Calculated properties

Crystal, Space group, System, Theory, Remark, Result
TaNbMo4P6, P-6m2, "As substituting for P (next to 3 Mo and 3 Ta), 1 in 18", MGGAC, -, density of states within about 0.4 eV of the Fermi level 0.436 states/eV per atom
Y8CP3S4, R-3m, -, HSE, -, density of states within about 0.4 eV of the Fermi level 0.234 states/eV per atom
TaTiSr2O6, Fm-3m, -, GGA-PBEsol, -, density of states within about 0.4 eV of the Fermi level 0.211 states/eV per atom
cobalt distannide (CoSn2), I4/mcm, "Sc substituting for Co, 1 in every 8 substituted", HSE, -, density of states within about 0.4 eV of the Fermi level 0.412 states/eV per atom
Pd3Ba4, I-43d, "neutral native Ba interstitial, 28 atoms per supercell", GGA-PBEsol, -, density of states within about 0.4 eV of the Fermi level 0.607 states/eV per atom
NiRu6Ta5, Immm, -, HSE, -, density of states within about 0.4 eV of the Fermi level 0.420 states/eV per atom
1T-silicon ditelluride, -, "As substituting for Te, 1 in every 36 substituted", TASK, doubtful, density of states within about 0.4 eV of the Fermi level 0.264 states/eV per atom
Sn2GaIn, P4/mmm, -, HSE, "doubtful: the k-mesh, or the interpolation on it, may be too coarse", density of states within about 0.4 eV of the Fermi level 0.347 states/eV per atom
A15 IrNb3, -, "Pt substituting for Ir, 25% Pt doping", HSE, -, density of states within about 0.4 eV of the Fermi level 0.589 states/eV per atom
Al4Pd2Mn, C2/m, -, GGA-PBEsol, -, density of states within about 0.4 eV of the Fermi level 0.545 states/eV per atom; spin polarisation near the Fermi level -55.27 %; largest spin moment on one atom 1.974 μB
W3V2CN4, Amm2, "O substituting for N (site 3 of 4), 1 in every 20 substituted", r²SCAN+SOC, "doubtful: the average over energy may be far from the value at the Fermi level itself, and can even change the other way", density of states within about 0.4 eV of the Fermi level 0.397 states/eV per atom
Pt8Ti, I4/mmm, "Au substituting for Pt (next to 11 Pt and 1 Ti), 4.17% Au doping", r²SCAN+SOC, -, density of states within about 0.4 eV of the Fermi level 0.806 states/eV per atom
Ga3Co4Cr, P4/mmm, "Sn substituting for Ga (14-fold site), 16.7% Sn doping", v2-sregTM, -, density of states within about 0.4 eV of the Fermi level 0.522 states/eV per atom; net spin moment of the cell 8.708 μB; largest spin moment on one atom 1.670 μB
Au4Pd4PtBa3, P2, -, r²SCAN+rVV10, -, density of states within about 0.4 eV of the Fermi level 0.290 states/eV per atom
Ir5GaAl4, P4/mmm, "neutral Ir vacancy (site 2 of 3), 40-atom cell", r²SCAN, -, density of states within about 0.4 eV of the Fermi level 0.215 states/eV per atom
Co2AlGe, Fm-3m, "Si substituting for Al, 1 in 8", r²SCAN, -, density of states within about 0.4 eV of the Fermi level 0.278 states/eV per atom; spin polarisation near the Fermi level 37.09 %; net spin moment of the cell 11.57 μB; largest spin moment on one atom 0.860 μB